Compound, Space group, System, Theory, Isotropic ¹⁴N hyperfine coupling a [MHz], Axial ¹⁴N hyperfine coupling b (A∥ = a + 2b) [MHz], Quadrupole coupling eQVzz/h of ¹⁴N [MHz], Net spin on the atom (in its Voronoi cell) [electrons]
wurtzite GaN, P63mc, "B on Ga's site next to Li on Ga's site, charge -1, spin 1/2, about C1 symmetry, nucleus: N with 1 B at 1.65 Å and 3 Ga at 2.00 to 2.01 Å, 2.51 Å from the atom with the most spin", DD-PBE0 on HSE06 geometries, 15.0, 4.22, 0.89, 0.079